We ran r²SCAN on ordered TlBr0.5I0.5 [P4/mmm] and found that its theoretical smallest direct gap is 2.109 eV.